YbZnSn (P63mc) | r2SCAN meta-GGA | ρλ product along the least favorable axis: 74.0 ×10⁻¹⁶ Ω m²
La₂ZnS₄ (Pnma, no. 62) | r²SCAN+rVV10 | elastic tensor component C11: 67.5 GPa | elastic tensor component C12: 53.9 GPa | elastic tensor component C13: 45.3 GPa | elastic tensor component C22: 96.4 GPa | elastic tensor component C23: 52.2 GPa | elastic tensor component C33: 88.7 GPa
NaSn(CO₃)(PO₄) (P2₁/m, no. 11) | r2SCAN meta-GGA | hole effective mass along a: 27 m_0 | c-axis hole effective mass: 42 m_0
Zr₂Be₁₇ (R-3m, no. 166) | r2SCAN meta-GGA | real permittivity ε′ at 633 nm: 0.66 | ε_2 at 633 nm: 19